compound, symmetry, system, experimental value, theory, remark, result
tetragonal CoPd3, P4/mmm, "(001) biaxial strain, ε∥ = +2%, ε⊥ = 0", "unstrained CoPd3 (phase not stated): ordered moment = 1.92 μB (for Co, neutron diffraction)", LDA, -, mean density of states in a window of roughly ±0.2 eV centred on EF 1.118 states/eV per atom; average Fermi velocity 3.277 10⁵ m/s; spin polarisation near the Fermi level -49.86 %; largest local spin magnetic moment μ_spin 1.966 μ_B; average of the two in-plane principal stresses (tension taken as positive) 8.679 GPa
rhombohedral MgCdZnMoO6, R3, -, -, r2SCAN+D3(BJ)-ATM, -, V/N 11.1 Å³/atom
tetragonal Al2TeSe4, I4/m, "(001) biaxial strain, ε∥ = +2%, ε⊥ = 0", -, HSE06, -, calculated energy band gap 2.26 eV
orthorhombic SrZnInGe2, Imm2, -, -, PET-OMAD-S (machine-learned potential), -, GH 17.94 GPa; Young's modulus E in the Hill approximation 48.29 GPa; Voigt-Reuss-Hill Poisson ratio ν_VRH 0.346; polycrystalline longitudinal sound velocity 3.538 km/s; aggregate shear-wave velocity VS 1.715 km/s; Debye temperature from elastic wave velocities 203.3 K
MgY3C, Pm-3m, -, -, PBEsol, without LO-TO splitting, highest phonon wavenumber at q = 0 (without LO–TO splitting) 246 cm⁻¹
orthorhombic TaNbCN, Pmn21, -, -, PBEsol, -, formation energy -0.95 eV per atom
Y4HfZrN6, C2/m, -, -, MACE-MPA-0 (machine-learned potential), -, formation energy -1.78 eV per atom
tetragonal TaRhAu2, P4/mmm, -, -, HSE06, -, calculated energy band gap 0.00 eV
tetragonal ordered ZnSn0.5Ge0.5As2, I-4, -, -, SevenNet-l3i5 (machine-learned potential), without LO-TO splitting, highest phonon wavenumber at q = 0 (without LO–TO splitting) 223 cm⁻¹
orthorhombic MnCo, Pmma, +0.5% equibiaxial strain in (001), -, PBEsol, without LO-TO splitting, highest phonon wavenumber at q = 0 (without LO–TO splitting) 313 cm⁻¹
monoclinic Cs2Cd2SSe2, C2/m, +1% equibiaxial strain in (100), -, HSE06, -, lattice parameter along the a axis 14.52 Å; lattice parameter b 4.498 Å; length of lattice vector c 8.901 Å; density 4.644 g/cm^3; average nearest-neighbor distance 2.817 Å; shortest S nearest-neighbour distance 2.490 Å
orthorhombic Sr2MnO3, Immm, -, -, HSE06, -, mean density of states in a window of roughly ±0.2 eV centred on EF 0.079 states/eV per atom; spin polarisation near the Fermi level -4.49 %; GH 63.14 GPa; Young's modulus E in the Hill approximation 155.6 GPa; Voigt-Reuss-Hill Poisson ratio ν_VRH 0.232; polycrystalline longitudinal sound velocity 5.895 km/s